ordered Sr$_{0.8}$Ca$_{0.2}$O (space group R$\bar{3}$m)
functional: PBE0
electronic dielectric constant: 3.36
frequency of the lowest-lying optic mode at the zone centre: 70 cm-1
top of the phonon spectrum at Γ with the LO–TO correction applied: 501 cm-1

W$_2$Y$_2$O$_7$ (space group I4$_1$/a)
functional: HSE06, on the structure from r2SCAN+U
electronic dielectric constant: 5.99

V$_4$Ni$_2$O$_9$ (space group Cc)
functional: HSE06, on the structure from r2SCAN+U
electronic dielectric constant: 6.66

Al$_2$InSb$_3$ (space group Cc)
functional: r2SCANh
electronic dielectric constant: 10.70
frequency of the lowest-lying optic mode at the zone centre: 45 cm-1
top of the phonon spectrum at Γ with the LO–TO correction applied: 327 cm-1

Mg3V2O8 (space group Cmce)
functional: r2SCAN0
electronic dielectric constant: 3.30
frequency of the lowest-lying optic mode at the zone centre: 149 cm-1
top of the phonon spectrum at Γ with the LO–TO correction applied: 1009 cm-1

La3Si6N11 (space group P4bm)
functional: HSE
electronic dielectric constant: 4.84
frequency of the lowest-lying optic mode at the zone centre: 78 cm-1
top of the phonon spectrum at Γ with the LO–TO correction applied: 1176 cm-1

CuPt-ordered In$_{0.5}$Ga$_{0.5}$As (space group R3m)
functional: HSEsol
electronic dielectric constant: 11.77
frequency of the lowest-lying optic mode at the zone centre: 53 cm-1
top of the phonon spectrum at Γ with the LO–TO correction applied: 277 cm-1

Mg$_3$Na$_5$Sb$_2$O$_{10}$ (space group P1)
functional: r2SCAN+U
electronic dielectric constant: 3.43
frequency of the lowest-lying optic mode at the zone centre: 105 cm-1
top of the phonon spectrum at Γ with the LO–TO correction applied: 665 cm-1
lowest polar phonon frequency: 105 cm-1
zero-frequency birefringence: 0.811

nordenskiöldine (CaSnB$_2$O$_6$)
functional: HSE
electronic dielectric constant: 2.98
frequency of the lowest-lying optic mode at the zone centre: 174 cm-1
top of the phonon spectrum at Γ with the LO–TO correction applied: 1421 cm-1

wurtzite MgTe (space group P63mc)
functional: r²SCAN
electronic dielectric constant: 4.96

Ti2SnO6 (space group P-31m)
functional: r2SCANh
electronic dielectric constant: 5.24
frequency of the lowest-lying optic mode at the zone centre: -25 cm-1
top of the phonon spectrum at Γ with the LO–TO correction applied: 790 cm-1

ferroelectric orthorhombic HfO$_2$
functional: PBE0
electronic dielectric constant: 4.40
frequency of the lowest-lying optic mode at the zone centre: 123 cm-1
top of the phonon spectrum at Γ with the LO–TO correction applied: 795 cm-1
experiment: HfO2 (phase not stated): electronic permittivity 4 (refractive index squared)

LiNbO3-type ScFeO$_3$ (space group R3c)
functional: HSE06, on the structure from r2SCAN+U
electronic dielectric constant: 4.93

Ba8HfTi7O24 (space group I4mm)
functional: r2SCANh
electronic dielectric constant: 5.02
frequency of the lowest-lying optic mode at the zone centre: -181 cm-1
top of the phonon spectrum at Γ with the LO–TO correction applied: 818 cm-1

Sr$_2$Si$_3$O$_8$ (space group P2$_1$/c)
functional: r2SCAN0
electronic dielectric constant: 2.48
frequency of the lowest-lying optic mode at the zone centre: 43 cm-1
top of the phonon spectrum at Γ with the LO–TO correction applied: 1204 cm-1

Al$_2$Mg$_2$SrN$_4$ (space group Cm)
functional: r2SCANh
electronic dielectric constant: 4.61
frequency of the lowest-lying optic mode at the zone centre: 112 cm-1
top of the phonon spectrum at Γ with the LO–TO correction applied: 828 cm-1

CsSrSiO$_4$H (space group P2$_1$)
functional: r2SCANh
electronic dielectric constant: 2.46
frequency of the lowest-lying optic mode at the zone centre: 31 cm-1
top of the phonon spectrum at Γ with the LO–TO correction applied: 2816 cm-1

Li2NiW2O8 (space group P-1)
functional: HSE06, on the structure from r2SCAN+U
electronic dielectric constant: 4.18

LiCaSb (space group Pnma)
functional: r2SCANh
electronic dielectric constant: 8.57
frequency of the lowest-lying optic mode at the zone centre: 67 cm-1
top of the phonon spectrum at Γ with the LO–TO correction applied: 363 cm-1

R-Nb2O5 (space group C2/m)
functional: r2SCAN0
electronic dielectric constant: 4.14
frequency of the lowest-lying optic mode at the zone centre: 132 cm-1
top of the phonon spectrum at Γ with the LO–TO correction applied: 1040 cm-1

ThSrN$_2$ (space group R$\bar{3}$m)
functional: r2SCANh
electronic dielectric constant: 6.46
frequency of the lowest-lying optic mode at the zone centre: 87 cm-1
top of the phonon spectrum at Γ with the LO–TO correction applied: 539 cm-1

double perovskite NbErBa$_2$O$_6$
functional: r2SCAN0
electronic dielectric constant: 4.02
frequency of the lowest-lying optic mode at the zone centre: -40 cm-1
top of the phonon spectrum at Γ with the LO–TO correction applied: 844 cm-1

NdTl$_5$S$_4$ (space group C2/m)
functional: HSEsol
electronic dielectric constant: 8.53
frequency of the lowest-lying optic mode at the zone centre: -7 cm-1
top of the phonon spectrum at Γ with the LO–TO correction applied: 268 cm-1

GaNa$_3$S$_3$ (space group P2$_1$/c)
functional: r²SCAN
electronic dielectric constant: 3.66
frequency of the lowest-lying optic mode at the zone centre: 52 cm-1
top of the phonon spectrum at Γ with the LO–TO correction applied: 410 cm-1
mean polar phonon frequency: 101 cm-1